At the DFT-PBEsol level, Y2ScAl5N8 (space group P1) shows a mass density of 4.654 g cm⁻³, an average nearest-neighbor distance ⟨d_NN⟩ of 2.042 Å, a cell parameter a of 5.271 Å, a cell length b of 6.087 Å, a lattice constant c of 6.290 Å and a mean bond length at the Sc site for 6-fold coordination of 2.203 Å.